DFT results

Task: estimate the PBE+D3(BJ) result for InGaSe2 (P-6m2, hexagonal).
Answer: shear modulus (Hill average) 14.85 GPa, Young's modulus (Hill average) 38.00 GPa, elastic constant C11 70.06 GPa, elastic constant C12 27.21 GPa and elastic constant C13 11.95 GPa

Q: What does rSCAN give for an atomically thin sheet of TiZrPTe2 (uniaxial ΔL/L0 = +1.2% along the in-plane direction orthogonal to a shortest lattice vector)?
A: The density of states within about 0.2 eV of the Fermi level is 0.389 states/eV per atom.

Q: What does PBE+D3 give for CaLa2Cu2O6 (I4/mmm)?
A: The formation energy is -2.34 eV/atom.

Task: estimate the PET-MAD-S 1.6 (machine-learned potential) result for Ta5TiC6 (C2/m, monoclinic) (biaxial ε∥ = -3%, (001) plane).
Answer: volume 10.6 Å³/atom

Task: estimate the GGA-PBE result for an atomically thin sheet of BiSb3S6 (uniaxial ΔL/L0 = +1% along the in-plane direction orthogonal to a shortest lattice vector).
Answer: lattice constant a 3.862 Å, lattice constant b 20.63 Å, mean distance to the nearest neighbour 2.515 Å, height between the outermost atoms 6.051 Å, shortest distance from Sb to its first shell of neighbours 2.438 Å and longest distance from Sb to its first shell of neighbours 2.888 Å

Q: What does PBE+D3(BJ) give for Sr2OS (R-3m)?
A: The volume is 21.7 Å³/atom.

Task: estimate the DFT-LDA result for InAlSn2O6 (R3, rhombohedral) (biaxial ε∥ = +1%, (0001) plane).
Answer: electron effective mass 1.36 m_e

Task: estimate the GGA-PBEsol result for Ca2LaTaO6 (Pmm2, orthorhombic) (remark: doubtful).
Answer: hole mass (harmonic mean over directions) 2.894 m_e

Q: What does GGA-PBE give for GeWO5 (Pmma, orthorhombic) (ε_[100] = +0.5%, uniaxial)?
A: The volume is 11.2 Å³/atom.

Task: estimate the r2SCAN meta-GGA result for PtS (P42/mmc) (+5.4% shear strain between [110] and [001]).
Answer: energy relative to the unstrained cell 4.953 meV/atom and shear stress 1.588 GPa

Q: What does GGA-PBEsol give for MgCdTe2 (P-4m2, tetragonal) (ε_[001] = -2.4%, uniaxial)?
A: The energy relative to the unstrained cell is 1.294 meV/atom and the uniaxial stress, positive in tension is -0.483 GPa.

Q: What does DFT-LDA give for Rb2KAsF6 (Fm-3m, cubic)?
A: The hole mass (harmonic mean over directions) is 1.868 m_e.